{"compound": "cubic SnSr₃N", "space_group": "Pm-3m", "method": "r2SCAN+rVV10", "logarithmic derivative of the magnetic moment with respect to volume": 0.83, "bulk modulus [GPa]": 47.3}
{"compound": "monoclinic Rh₂FeSe₄", "space_group": "C2/m", "method": "r2SCAN", "logarithmic derivative of the magnetic moment with respect to volume": 0.34, "bulk modulus [GPa]": 76.3}
{"compound": "V5P6O24Te", "space_group": "P1", "method": "r2SCAN+U", "logarithmic derivative of the magnetic moment with respect to volume": 0.19, "bulk modulus [GPa]": 116}
{"compound": "Bi4CrS7", "space_group": "C2/m", "method": "r2SCAN", "logarithmic derivative of the magnetic moment with respect to volume": 0.07, "bulk modulus [GPa]": 38.2}
{"compound": "tetragonal ZnCoMn₂", "space_group": "P4mm", "method": "r2SCAN", "logarithmic derivative of the magnetic moment with respect to volume": 0.69, "bulk modulus [GPa]": 108}
{"compound": "monoclinic Zr₄CoS₈", "space_group": "C2/m", "method": "r2SCAN", "logarithmic derivative of the magnetic moment with respect to volume": 0.47, "bulk modulus [GPa]": 58.2}
{"compound": "hexagonal GaFe₃Ge₂", "space_group": "P6/mmm", "method": "r2SCAN", "logarithmic derivative of the magnetic moment with respect to volume": 1.20, "bulk modulus [GPa]": 127}
{"compound": "tetragonal Pt₆CrTa", "space_group": "P4/mmm", "method": "r2SCAN", "logarithmic derivative of the magnetic moment with respect to volume": 0.30, "bulk modulus [GPa]": 251}